Calculated properties

| formula | space group | case | functional | result |
|---|---|---|---|---|
| HfRhNi4 | F-43m | Mn substituting for Rh, 1 in 4 | AM05 | DOS within ~0.4 eV of EF 1.156 states/eV per atom; near-EF spin polarization -17.41 %; net magnetic moment of the simulation cell (spin only) 7.728 μ_B; largest local magnetic moment (spin contribution) 3.631 μ_B |
| Ag1 Cu4 Ti3 | Pmm2 | Au dopant on an Ag site, 1 in 4 | PBEsol | DOS within ~0.4 eV of EF 0.803 states/eV per atom |
| Hf8C4N | R-3m | - | vdW-DF3-opt1 | DOS within ~0.4 eV of EF 0.362 states/eV per atom |
| Co1 La1 Pd1 Sb2 | Cmme | Ni dopant on a Co site, 1 in 6 | BEEF-vdW | DOS within ~0.4 eV of EF 0.529 states/eV per atom |
| C5 Mo1 Ta2 Zr2 | C2/m | N dopant on a C site (next to 6 Ta), 1 in 15 | BEEF-vdW | DOS within ~0.4 eV of EF 0.261 states/eV per atom |
| Ge1 Pt5 | C2/m | neutral Pt monovacancy (next to 2 Ge and 10 Pt), 36-atom cell | MS-PBEl | DOS within ~0.4 eV of EF 0.783 states/eV per atom |
| Ba4 I2 Pd1 Se1 | P2/m | neutral Pd self-interstitial, 32-atom cell | HSE06 | DOS within ~0.4 eV of EF 0.513 states/eV per atom |
| Te5 Ti3 | P-1 | - | r2SCAN | DOS within ~0.4 eV of EF 0.677 states/eV per atom |
| Mg4 Ni1 Rh1 | I422 | - | HSEsol | DOS within ~0.4 eV of EF 0.324 states/eV per atom |
| Al2 Hf2 Ni3 Pd1 | P-4m2 | neutral Al on the Hf site, 32-atom cell | LDA | DOS within ~0.4 eV of EF 0.601 states/eV per atom |
| Mo1 P1 | P3m1 | Al dopant on a Mo site, 1 in 18 | PBEsol | DOS within ~0.4 eV of EF 0.400 states/eV per atom |
| Al4 Rh1 Si2 Sr1 | P4/mmm | Ag dopant on a Rh site, 12.5% Ag | HSE06 | DOS within ~0.4 eV of EF 0.195 states/eV per atom |